Computed values

We ran r2SCAN+rVV10 on AbA-BcB-AbA-BcB-AbA-BcB-stacked 6-layer MoS2 (site order: bottom to top, uppercase = anion) (remark: not checked against measurements) and found that its mean electrostatic potential at the atomic positions in layer 2 referenced to that in layer 1 (bottom layer counted first) is -45.3 mV, its interlayer charge transfer (electrons moving from layer 1 up to layer 2) is 1.68 ×10¹² cm⁻², its mean electrostatic potential at the atomic positions in layer 3 referenced to that in layer 2 (bottom layer counted first) is 54.4 mV, its interlayer charge transfer (electrons moving from layer 2 up to layer 3) is -1.80 ×10¹² cm⁻², its mean electrostatic potential at the atomic positions in layer 4 referenced to that in layer 3 (bottom layer counted first) is -54.3 mV and its interlayer charge transfer (electrons moving from layer 3 up to layer 4) is 1.81 ×10¹² cm⁻². When a 6-layer stack of WSe2 in AbA BcB AbA BcB AbA BcB stacking (sites lettered from the bottom, anions in capitals) is calculated with rev-vdW-DF2 with spin-orbit coupling (remark: not checked against measurements), the mean electrostatic potential at the atomic positions in layer 2 referenced to that in layer 1 (bottom layer counted first) is -40.4 mV, the mean electrostatic potential at the atomic positions in layer 3 referenced to that in layer 2 (bottom layer counted first) is 49.6 mV, the mean electrostatic potential at the atomic positions in layer 4 referenced to that in layer 3 (bottom layer counted first) is -49.4 mV, the mean electrostatic potential at the atomic positions in layer 5 referenced to that in layer 4 (bottom layer counted first) is 49.4 mV and the mean electrostatic potential at the atomic positions in layer 6 referenced to that in layer 5 (bottom layer counted first) is -60.0 mV. We ran DFT (LDA) on a 5-layer stack of BN in Ab Ba Ac Ca Ac stacking (site order: bottom to top, uppercase = anion) (remark: not checked against measurements) and found that its mean electrostatic potential at the atomic positions in layer 2 referenced to that in layer 1 (bottom layer counted first) is 19.5 mV, its mean electrostatic potential at the atomic positions in layer 3 referenced to that in layer 2 (bottom layer counted first) is 143.6 mV, its mean electrostatic potential at the atomic positions in layer 4 referenced to that in layer 3 (bottom layer counted first) is 4.4 mV and its mean electrostatic potential at the atomic positions in layer 5 referenced to that in layer 4 (bottom layer counted first) is -16.8 mV.